First-principles data

According to a learned potential, in random cells that it relaxed and DFT didn't, SbSc₄Te₃ in P6₃/mmc, No. 194 (pair: Sb Te) has a chemical ordering energy from an ML potential on its own optimized structures, without DFT reoptimization of 9 meV per atom.
According to a learned potential, in random cells that it relaxed and DFT didn't, CrIr3 in Pm-3m has a chemical ordering energy from an ML potential on its own optimized structures, without DFT reoptimization of 97 meV per atom.
At the a learned potential, in random cells that it relaxed and DFT didn't level, AsSc₃Te₃ in I4₁32, No. 214 (pair: As Te) shows a chemical ordering energy from an ML potential on its own optimized structures, without DFT reoptimization of 95 meV per atom.